scandium and vanadium co-doped tetragonal-phase HfO2 (P42/nmc), at 9.38% and 9.38% of cation sites, respectively, stress-free, one quasi-random Hf26Sc3V3O64 cell by r2SCAN+rVV10 (remark: not checked against measurements; the tetragonal cell is distorted, and is tetragonal only on average) => shortest pseudocubic lattice parameter 5.012 angstrom, median of the three pseudocubic lattice parameters 5.063 angstrom, pseudocubic long-axis length 5.192 angstrom
beta-Ga2O3 [C2/m, No. 12], Ir replacing Ga (IrGa), on the Ga site with 6 O neighbours at a mean 2.00 Å, net spin 2 μB at charge +2 and 1 μB at charge +1 by DFT-r2SCAN (remark: this method missed its lab check) => trap level Et − Ev (2+/+) 0.50 eV, trap depth Ec − Et (2+/+) 2.52 eV
pristine AlN(10-10), C atom (in C6O5W; bonded to W, and to N of the surface) of reacted W(CO)6 (split into C6O5W (on Al and N) and O (on Al)), coverage 1.08 per nm² by r2SCAN ΔSCF on r2SCAN+rVV10 geometries (remark: its lab check passed, but had no case like this; other products may be lower; less sure, as electrons probably drifted into a level that the hole pulls down) => BE(C 1s) relative to E_vac of the surface prior to adsorption (single-line experimental calibration) 290.40 eV
HCl adsorbed on Ru/Si-terminated CsCl-type RuSi(110) precovered with 6.2 P per nm², 0.97 nm² cell by optB88-vdW//rev-vdW-DF2 (remark: the same calculation in rev-vdW-DF2 missed its lab check on clean surfaces; it binds differently on the clean surface) => coverage-induced change in adsorption energy from the clean surface (positive if weaker) -0.06 eV
second transition state in the aqueous cleavage of the Si-O bond of SiF3-OSn(OH)3 (a cluster model of a silicate of Sn) by HF, 3 further explicit waters, etchant at 1 mol/L, associative path; at this point: 2 H transfers by ωB97M-V/SMD//B3LYP-D4 => Wiberg bond order between the central Si and the leaving O 0.70, IAO charge on the central Si atom 2.04 e, leaving O atom charge (IAO) -0.95 e
Sn-doped cubic BN (F-43m) with 6.25% of the B sites substituted (5.3×10²¹ cm⁻³), periodic array of neutral dopants, at the undoped r2SCAN lattice, no spin-orbit coupling by HSE06 on r2SCAN geometries (remark: not checked against measurements; the Fermi level is uncertain) => Fermi energy measured from the bottom of the conduction band 1.059 eV
β-Si3N4(0001) with 6.0 × 10¹⁴ NH2/cm² and 6.0 × 10¹⁴ NH/cm², etch step (*N)2(*NH)Hf(NH2) + HCl(g) → (*N)2(*NH)HfCl + NH3(g) (HCl replacing NH2; Hf in place of the reacting Si atom; the site also has a dative bond to *NH), 1.50 nm² cell by HSE06-D3(BJ)//r2SCAN+rVV10 => calculated electronic gap of the starting thin slab model, counting surface states 4.13 eV, HOMO level of the slab before the etch step (E_vac = 0) -4.86 eV, E_LUMO (slab, before reaction, vs. vacuum) -0.73 eV, calculated thin-slab band gap including surface states after the reaction step and removal of any gaseous product 4.47 eV, vacuum-referenced energy of the slab's highest occupied state after reaction and desorption of any volatile product -5.33 eV, lowest unoccupied eigenvalue of the reacted slab, referenced to the vacuum level, with no gas-phase products present -0.86 eV
single O vacancy near where Al2O3 meets the As-terminated (001) face of GaAs, 2.5 Å into the amorphous Al2O3 from interface 1, the upper As-terminated (001) face of GaAs against Al2O3, at a site bonded to 3 Al by HISS (remark: one site in one model; a lower structure may be missing; the same calculation in HSE06 missed its lab check) => effective correlation energy U (negative for negative-U behavior), charge state +1 -0.36 eV
the reaction Rh(MeCp)(chd)* → Rh(chd)* + (MeCp)* on Rh(211) precovered with 1.7 (MeCp) per nm², 1.78 nm² cell, chd: 1,3-cyclohexadiene by harmonic transition-state theory on optB88-vdW//rev-vdW-DF2 (remark: the same calculation in rev-vdW-DF2 missed its lab check on clean surfaces' barriers; an adsorbed state may be short-lived; the layer has a lower arrangement that the search missed; the barrier may be far too high, as the top wasn't joined to the reactant; no saddle, as the path falls straight to the products; may be too fast, as any rise to the separated fragments isn't counted) => log10(kf/s⁻¹) at 200 °C 7.8, log10(kf/s⁻¹) at 300 °C 8.6, log10(kf/s⁻¹) at 400 °C 9.2
Mo [Im-3m, No. 229], ordered alloy with Sc on 1 of 16 Mo sites, neutral Mo15Sc cell of symmetry Pm-3m, in tension along [100], other stresses relaxed by DFT-r2SCAN (remark: not checked against measurements; earlier instabilities weren't tested) => ideal tensile strength (ITS, first local maximum in true stress) 28.9 GPa, ε_eng at peak tensile stress 13.9 %, solute-induced relative change in the host's ideal strength in tension -8.5 %
m-HfO2(001), bare and reconstructed, then with O replaced by 2 Cl at 0.9 per nm², recoil ejection of Cl from the surface, kick along the outward normal to the Cl atom, which has 1 Cl-Hf bond to the surface and is outermost, 1.06 nm² cell at 0 K by DFT-r2SCAN (remark: not checked against measurements) => single-point removal energy of neutral Cl with no geometry optimization 5.63 eV
adsorbate-free W(110), F atom (bonded to 3 W of the surface; one of 2 alike) of reacted SF4 (split into S (on W) and 4 × F (on W)), coverage 0.88 per nm² by r2SCAN ΔSCF on r2SCAN+rVV10 geometries (remark: not checked against measurements; other products may be lower) => ΔEB(F 1s) + Φ(adsorbate-free surface), relative to the average over 4 F bonded to S in gaseous SF4 -4.08 eV, initial-state part of the F 1s shift (relative to F bonded to S in gaseous SF4, a mean over 4 such atoms, after adding the adsorbate-free surface's work function) -0.31 eV, final-state (screening) part of the F 1s shift (relative to F bonded to S in gaseous SF4, a mean over 4 such atoms, after adding the adsorbate-free surface's work function) -3.77 eV
clean monoclinic ZrO2(-111) surface, Cl atom (in Cl3Si; bonded to Si, and to Zr of the surface; Cl-Si 2.13 Å, Cl-surface Zr 3.11 Å) of the adsorbed product of the step SiCl3* → SiCl2* + Cl* (earlier: Si2Cl6 dissociates at its bond to SiCl3; SiCl3 = trichlorosilyl), coverage 0.75 per nm² by r2SCAN+rVV10 (remark: the product may have lower forms) => height along the surface normal, measured from the adsorbate-free slab's topmost heavy atom 2.1 angstrom
gas-phase dissociative ionization of AsH2[N(SiMe3)2] by electron impact into AsH2⁺, neutral N(SiMe3)2 and 2 electrons, hmds: bis(trimethylsilyl)amido by B2GP-PLYP-D3(BJ)//ωB97X-D3(BJ) (remark: not checked against measurements) => thermochemical reaction threshold ΔE(0 K) 12.35 eV
otherwise clean Si0.5Ge0.5(001)-(2×1) coherently strained to Si (−2.0% strain), reaction BCl* → B* + Cl* (decomposition of an adsorbed fragment; the group's Cl moves to a surface Ge atom that is bonded to its site) bridging neighbouring atoms of two dimers in one row (Si and Si), 2.36 nm² cell by rev-vdW-DF2//r2SCAN+rVV10 (remark: not checked against measurements; a state with two lone dangling bonds may have a lower, spin-polarized form; one random arrangement of the alloy; the reference surface relaxed to a lower form) => ΔE_rxn 0.48 eV
tetragonal (P42/nmc) Hf0.5Zr0.5O2 with Sc on 3.12% of the cation sites and F on 1.56% of the anion sites, stress-free, one quasi-random Zr16Hf15ScO63F cell by r2SCAN+rVV10 => cell volume normalized per cation site 33.28 Å3
a shorted capacitor of polar (Pca21) ZrO2 (001) between Zr-ended ZrN(111) electrodes, 8 cation planes thick, rock-salt ZrN strained to fit the film, abrupt single-domain model, polarization counted from cubic fluorite by LDA on r2SCAN+rVV10 geometries (remark: the same calculation in HSE06 missed its lab check; the electrode is strained by up to 6.2%; a band edge is near the Fermi level in r2SCAN+rVV10, so carriers may spill into the film; electrons in the film probably pin an interface's barrier) => electron barrier height for polarization directed away from the interface 0.62 eV, electron barrier Φe at the interface with positive bound polarization charge 0.15 eV
CaNiIn4 [Cmcm] by DFT-r2SCAN (remark: not checked against measurements) => Fermi surface area (both spin channels included) 19.0 Å⁻², average carrier speed at the Fermi level 8.59 ×10⁵ m/s, N(EF) 0.334 states/(eV atom)
splitting of surface-bound HI into hydrogen and iodine adatoms on the (0001) face of ruthenium already carrying 9.8 CO per square nanometer, 1.02 nm² cell by RPBE//rev-vdW-DF2 (remark: the saddle is mainly another motion than the bond's breaking) => reverse barrier referenced to the products adsorbed separately 1.62 eV
single Sn adatom on clean TaC(100) by transition-state theory on RPBE with r2SCAN+rVV10's prefactor (remark: the same calculation in r2SCAN+rVV10 missed its lab check on barriers) => hop frequency per pathway in the easiest direction at 25 °C 2200 s⁻¹, hop frequency per pathway in the easiest direction at 100 °C 120000 s⁻¹, hop frequency per pathway in the easiest direction at 250 °C 1.2e+07 s⁻¹, hop frequency per pathway in the easiest direction at 400 °C 1.6e+08 s⁻¹
pristine NiSi(010) in the Pnma setting with b as the smallest lattice parameter, C atom (bonded to 3 H and C; one of 2 alike) of intact adsorbed SiH3(NEt2), coverage 0.89 per nm² by r2SCAN ΔSCF on r2SCAN+rVV10 geometries (remark: its lab check passed, but had no case like this; the thin slab distorts; the surface is metastable, as it has a lower form) => C 1s core-level binding energy relative to EF (calibrated against one experimental peak) 285.13 eV
amorphous In-Zn-O with In:Zn = 1:1, In atom (bonded to 5 O; 3.76 Å from the defect) at an O vacancy (charge 0; the missing O was bonded to 1 In and 3 Zn; nearest metals In at 1.5 Å, Zn at 1.9 Å, Zn at 2.2 Å, Zn at 2.9 Å and Zn at 3.3 Å) by DFT-r2SCAN (remark: not checked against measurements; a learned potential made the glass; with the core hole its sign may differ) => initial-state In 1s binding energy relative to the average for indium in the defect-free film -0.26 eV, In 1s binding energy shift without final-state effects, relative to the same atom in the absence of the defect -0.25 eV
Cl-Si(100) surface (2×1, 1 Cl on each dimer atom), etch step Cl2(g) → Cl (held as an anion, near the surface but with no covalent bond to it) + Cl (on the site's own Si and its neighbour Si), with the surface's Si-Si parted (the first reaction of Cl2 near the Si-Ge back bond of (*Ge)(*Si)(*SiCl)SiCl; Ge in place of one of the site's Si neighbours), 1.18 nm² cell by r2SCAN+rVV10 (remark: its k-points omit Γ, so the gap may be too wide) => HOMO level of the slab before the etch step (E_vac = 0) -6.18 eV, E_LUMO (slab, before reaction, vs. vacuum) -4.68 eV
amorphous In-Zn-O with In:Zn = 2:1, In atom (bonded to 5 O; 3.75 Å from the defect) at an O vacancy holding one H (charge +1; as H on metal; the missing O was bonded to 4 In and 1 Zn; nearest metals Zn at 2.1 Å, In at 2.3 Å, In at 2.3 Å, In at 2.5 Å and In at 2.7 Å) by DFT-r2SCAN (remark: such values missed their lab check, which had only other elements; a learned potential made the glass) => ¹¹⁵In nuclear quadrupole coupling constant (C_Q) -215 MHz, asymmetry parameter η of the electric field gradient tensor 0.55